Computed values

Compound, Case, Method, Remark, Zr 3d5/2 core-level shift (CLS) vs. gas-phase CpZr(NMe2)3 Zr bonded to 3 N and 5 C [eV]
"hydroxylated monoclinic ZrO2(-111), with 4.5 bridging OH per nm²", "Zr atom (bonded to 3 N and 2 C, and to 2 O of the surface) of intact adsorbed ZrCp(NMe2)3, coverage 0.75 per nm²", PBEsol ΔSCF on r2SCAN+rVV10 geometries, "not checked against measurements; partly dissociated, with a bond stretched by over 18%; a bond of the surface opens; less sure for a transition metal in a compound", 0.19